r2SCAN gives LiGaS₂ in Pna2₁, No. 33 a principal EFG component V_zz at the Li site of 0.032 ×10²¹ V/m², a quadrupole asymmetry parameter for lithium of 0.59, an unsigned quadrupole coupling constant (QCC) of Li of 0.031 MHz, a position of the highest-frequency peak in the lithium NQR spectrum of 0.017 MHz, a principal EFG component V_zz at the Ga site of -0.52 ×10²¹ V/m² and a quadrupole asymmetry parameter for gallium of 0.30.
r2SCAN predicts that SmMn₆Sn₆ in P6/mmm, No. 191 has a bulk modulus K of 62 GPa.
r2SCAN predicts that Ba₂Au₂In in P4/mbm, No. 127 has a ρ × λ (worst axis) of 22.5 ×10⁻¹⁶ Ω m².
r2SCAN gives LaY₂Cu₄Ga₂ in C2/m, No. 12 an E_f of -0.40 eV/atom.
r2SCAN predicts that Cu₂AuSi in Pmm2, No. 25 has an average Bader volume of Cu of 11.2 Å^3, an average Bader volume of Au of 18.3 Å^3 and an average Bader volume of Si of 13.8 Å^3.
r2SCAN predicts that NiSbTe in Pmn2₁, No. 31 has an intraband plasma frequency of 4.36 eV, an RMS Fermi velocity of 5.23 ×10⁵ m/s, a bulk resistivity × electron mean free path of 14.5 ×10⁻¹⁶ Ω m², a smallest principal plasma frequency of 4.17 eV, a Drude plasma energy (maximum over directions) of 4.64 eV and a ρλ along the most favorable axis of 12.8 ×10⁻¹⁶ Ω m².
r2SCAN predicts that La₈Ag₂Al in C2/m, No. 12 has an imaginary part of the interband dielectric function at 3 eV of 8.8 and an imaginary part of the interband dielectric function at 5 eV of 3.6.
HSE06 predicts that In2SiClF5 in I4mm has a computed minimum vertical gap between the valence and conduction bands of 4.12 eV and a computed E_g (with SOC) of 3.83 eV.
r2SCAN gives CaZr₄Pd₅ in P4/mmm, No. 123 a shortest Zr–Pd distance of 2.77 Å and a shortest Ca–Pd distance of 3.26 Å.
r2SCAN gives Sc₄ZrIr₅ in P4/mmm, No. 123 a V/N of 16.9 Å^3/atom.
r²SCAN+rVV10 gives Au₅Sb₄ in I4/m, No. 87 a N(E_F) of 0.47 per eV per atom.
r²SCAN+rVV10 gives Ac₂NpN₂Te₂ in C2/m, No. 12 an E_f of -1.83 eV/atom.
r2SCAN gives La3Zn8In3 in Immm a bulk modulus K of 68 GPa.
r2SCAN gives CoNiPd in I4mm, No. 107 an intraband plasma frequency of 6.49 eV, an RMS Fermi velocity of 5.20 ×10⁵ m/s, a bulk resistivity × electron mean free path of 7.48 ×10⁻¹⁶ Ω m², a smallest principal plasma frequency of 5.73 eV, a Drude plasma energy (maximum over directions) of 6.84 eV and a ρλ along the most favorable axis of 6.11 ×10⁻¹⁶ Ω m².
r2SCAN predicts that Y₂Pt₃GaSn₄ in P4̄m2, No. 115 has an imaginary part of the interband dielectric function at 0.5 eV of 38, an imaginary part of the interband dielectric function at 0.75 eV of 29, an imaginary part of the interband dielectric function at 1 eV of 24, an imaginary part of the interband dielectric function at 1.25 eV of 21, an imaginary part of the interband dielectric function at 1.5 eV of 27 and an imaginary part of the interband dielectric function at 2 eV of 21.
r2SCAN predicts that the 119Sn Mössbauer spectrum of YSc2SnB in P4/mmm has a Sn Mössbauer isomer shift with respect to CaSnO₃ or SnO₂ of 1.69 mm/s, a Sn quadrupole splitting of -0.51 mm/s, a principal EFG component V_zz at the Sn site of 6.18 ×10²¹ V/m² and a quadrupole asymmetry parameter for tin of 0.00.